First-principles data

When Zr2TiS2Se4 (P3m1) is calculated with rVV10, the average volume per atom is 23.9 Å3/atom.
We ran PET-MAD-S 1.6 (machine-learned potential) on Ca2LaInSi (I4mm, No. 107) (ε_biax = -0.5% in the (001) plane) and found that its average volume per atom is 28.6 Å3/atom.